First-principles data

Fe₂PdNi₅ [Pbam, #55], -1% biaxial strain in the (001) plane
functional: EAM (force field)
energy relative to the unstrained cell: 1.007 meV/atom
mean in-plane stress, positive in tension: -1.434 GPa

Ag3HfF7 [Cm], -2.4% uniaxial strain along [100]
functional: r²SCAN
energy relative to the unstrained cell: 1.055 meV/atom
uniaxial stress, positive in tension: -0.871 GPa

LiCdI₃ [C2/m, #12], -1.6% uniaxial strain along [100]
functional: rev-vdW-DF2
energy relative to the unstrained cell: 0.557 meV/atom
uniaxial stress, positive in tension: -0.304 GPa

TiCoPtAl [F-43m], -1.2% uniaxial strain along [001]
functional: PET-OMat-S (machine-learned potential)
energy relative to the unstrained cell: 0.775 meV/atom
uniaxial stress, positive in tension: -1.557 GPa

GaCoF6 [R-3], -0.75% uniaxial strain along [0001]
functional: CHGNet 0.3.0 (machine-learned potential)
energy relative to the unstrained cell: 0.075 meV/atom
uniaxial stress, positive in tension: -0.304 GPa

hexagonal Ni₃Sn, +1% uniaxial strain along [0001]
functional: MACE-MPA-0 (machine-learned potential)
energy relative to the unstrained cell: 0.842 meV/atom
uniaxial stress, positive in tension: 2.094 GPa

Sc6FeAg2 [Amm2], +0.8% biaxial strain in the (010) plane
functional: MACE-MPA-0 (machine-learned potential)
remark: doubtful
energy relative to the unstrained cell: 0.401 meV/atom
mean in-plane stress, positive in tension: 0.371 GPa

ZnPo (zinc polonide) [P6₃mc, #186], +2% biaxial strain in the (0001) plane
functional: BLYP
energy relative to the unstrained cell: 5.059 meV/atom
mean in-plane stress, positive in tension: 1.217 GPa

GaIn3N2Sb2 [Pm], +2.4% uniaxial strain along [001]
functional: MACE-MPA-0 (machine-learned potential)
remark: doubtful: it relaxed to a cell whose proportions differ from the given one's by over 8%
energy relative to the unstrained cell: 1.701 meV/atom
uniaxial stress, positive in tension: 0.941 GPa

Zr₂PtS₆ [P3̄1m, #162], +2% biaxial strain in the (0001) plane, other dimensions held
functional: vdW-DF3-opt1
energy relative to the unstrained cell: 6.567 meV/atom
mean in-plane stress, positive in tension: 2.475 GPa

WS₃ (tungsten trisulphide) [Pm3̄m, #221], +0.5% uniaxial strain along [111]
functional: r²SCAN
remark: doubtful: the k-mesh, or the interpolation on it, may be too coarse
energy relative to the unstrained cell: 0.147 meV/atom
uniaxial stress, positive in tension: 0.387 GPa

SiSe₂ (silicon diselenide) [P3̄m1, #164], +2.25% biaxial strain in the (0001) plane
functional: rVV10
energy relative to the unstrained cell: 10.84 meV/atom
mean in-plane stress, positive in tension: 3.345 GPa